Computed values

Crystal, Method, Remark, Result
In₀.₄₅Ga₀.₃₆Sn₀.₁₉O₁.₅₉₅ glass, r²SCAN with HSE06's shift, a learned potential made the glass, n at 633 nm 2.043
amorphous Hf87Ta13 oxide, r²SCAN with HSE06's shift, a learned potential made the glass, calculated optical band gap (Tauc) 5.18 eV; n at 633 nm 2.089
Te₅₀Sb₃₂Se₁₈ glass, r²SCAN+rVV10, a learned potential made the glass, density (d) 5.707 g cm⁻³; E 22.3 GPa; CN_avg 2.60; avg. bond length 2.833 Å; formation energy per atom -0.0396 eV per atom
SiO₂-Al₂O₃-P₂O₅ glass (molar ratio 64.9:19.6:15.5), r²SCAN with HSE06's shift, a learned potential made the glass, calculated optical band gap (Tauc) 7.24 eV; n at 633 nm 1.484
Al₂O₃-La₂O₃-HfO₂-SiO₂ glass (molar ratio 30.5:25.8:32.8:10.9), r²SCAN+rVV10, a learned potential made the glass, density (d) 5.743 g cm⁻³; E 98.9 GPa; avg. CN of cations 5.70; avg. bond length 2.162 Å; formation energy per atom -3.51 eV per atom
amorphous Al50La37Si13 oxide, a learned potential, -, mass per unit volume 4.308 g cm⁻³; number density (ρN) 71.10 atoms/nm³; cation coordination number (average) 5.239
Co₅₈Si₁₈B₁₆Zr₈ glass, r2SCAN, a learned potential made the glass, density (d) 7.384 g cm⁻³; CN_avg 11.7; avg. bond length 2.477 Å; formation energy per atom -0.210 eV per atom
ZrO₂-TiO₂-Al₂O₃ glass (molar ratio 62.6:25.7:11.7), r²SCAN with HSE06's shift, a learned potential made the glass, calculated optical band gap (Tauc) 4.54 eV; n at 633 nm 2.142
SiO₂-MgO-B₂O₃ glass (molar ratio 59.3:30.8:9.9), r2SCAN, a learned potential made the glass, DC dielectric constant 5.39
Te₆₂Sb₃₈ glass, r²SCAN+rVV10, a learned potential made the glass, density (d) 5.920 g cm⁻³; E 21.8 GPa; CN_avg 2.63; avg. bond length 2.904 Å; formation energy per atom 0.00246 eV per atom
Te₅₆Si₄₄ glass, r2SCAN, a learned potential made the glass, DC dielectric constant 10.8
amorphous Fe65Hf18Ni17, r2SCAN, a learned potential made the glass, density (d) 9.731 g cm⁻³; CN_avg 12.4; avg. bond length 2.664 Å; formation energy per atom -0.0156 eV per atom
Te₇₁Ge₂₉ glass, r²SCAN with HSE06's shift, "a learned potential made the glass; this method failed a lab check: Tauc gap, between like materials", calculated optical band gap (Tauc) 0.508 eV
Al₂O₃-SiO₂-TiO₂ glass (molar ratio 31.6:61.8:6.6), HSE06, a learned potential made the glass, calculated band gap including tail states 4.99 eV
In₂O₃-ZnO-HfO₂-SnO₂ glass (molar ratio 28.2:38.5:25.6:7.7), r²SCAN with HSE06's shift, a learned potential made the glass, n at 633 nm 2.078
Se₆₄Ge₂₀Ga₁₆ glass, r²SCAN+rVV10, a learned potential made the glass, density (d) 4.369 g cm⁻³; E 22.7 GPa; CN_avg 2.88; avg. bond length 2.401 Å; formation energy per atom -0.354 eV per atom
SiO₂-Al₂O₃-Y₂O₃ glass (molar ratio 68.4:19.7:11.8), r²SCAN with HSE06's shift, a learned potential made the glass, calculated optical band gap (Tauc) 6.46 eV; n at 633 nm 1.650
amorphous Si60Mg35B5 oxide, r²SCAN+rVV10, a learned potential made the glass, density (d) 2.534 g cm⁻³; E 74.7 GPa; avg. CN of cations 4.19; avg. bond length 1.770 Å; formation energy per atom -2.94 eV per atom
TiO₂-Nb₂O₅-Ta₂O₅ glass (molar ratio 63:21.9:15.1), r2SCAN, a learned potential made the glass, DC dielectric constant 24.3
La₂O₃-HfO₂ glass (molar ratio 35.1:64.9), r2SCAN, a learned potential made the glass, DC dielectric constant 21.4
amorphous Ta56Hf44 oxide, r2SCAN, a learned potential made the glass, DC dielectric constant 17.9
amorphous Sn53In40Zn7 oxide, r2SCAN, a learned potential made the glass, DC dielectric constant 14.8
Nb₂O₅-TiO₂ glass (molar ratio 60:40), r²SCAN with HSE06's shift, a learned potential made the glass, calculated optical band gap (Tauc) 4.14 eV; n at 633 nm 2.199
SiO₂-GeO₂-Li₂O glass (molar ratio 62.4:30.1:7.5), r²SCAN+rVV10, a learned potential made the glass, density (d) 2.890 g cm⁻³; E 64.5 GPa; avg. CN of cations 4.06; avg. bond length 1.720 Å; formation energy per atom -2.54 eV per atom
Si₀.₅₉Al₀.₂₅La₀.₁₆O₁.₁₅N₀.₄₃ glass, r2SCAN, a learned potential made the glass, DC dielectric constant 9.70
amorphous Sc38Hf33La29 oxide, r²SCAN with HSE06's shift, a learned potential made the glass, calculated optical band gap (Tauc) 5.31 eV; n at 633 nm 2.087
amorphous Si79Ba21 oxynitride with 55% N, r2SCAN, a learned potential made the glass, DC dielectric constant 9.55
Al₂O₃-MgO-B₂O₃-TiO₂ glass (molar ratio 48.8:27.2:11.2:12.8), r²SCAN+rVV10, a learned potential made the glass, density (d) 3.065 g cm⁻³; E 128 GPa; avg. CN of cations 4.49; avg. bond length 1.816 Å; formation energy per atom -3.09 eV per atom
Zr₀.₆₆La₀.₂₈Al₀.₀₆O₀.₉N₀.₆₂ glass, r²SCAN with HSE06's shift, a learned potential made the glass, calculated optical band gap (Tauc) 3.17 eV; n at 633 nm 2.420
Si₀.₆₆Al₀.₂₆Ba₀.₀₈O₁.₀₁N₀.₅₂ glass, r²SCAN with HSE06's shift, a learned potential made the glass, calculated optical band gap (Tauc) 5.16 eV; n at 633 nm 1.717
Se₆₀Si₃₅Ge₅ glass, r²SCAN with HSE06's shift, "a learned potential made the glass; this method failed a lab check: Tauc gap, between like materials", calculated optical band gap (Tauc) 2.30 eV
amorphous Al40Hf34Ta14Ti12 oxide, r²SCAN+rVV10, a learned potential made the glass, density (d) 6.553 g cm⁻³; E 144 GPa; avg. CN of cations 5.61; avg. bond length 1.972 Å; formation energy per atom -3.37 eV per atom